Simulation summary

Task: estimate the DD-PBE0 on HSE06 geometries result for the point defect Si_{i} in quartz (O2Si) [P3221, no. 154] (q = +1, S = 1/2, approximately C1 symmetry) (remark: the state is in doubt).
Answer: sum of O atomic spin populations 0.27 electrons and sum of Si atomic spin populations 0.73 electrons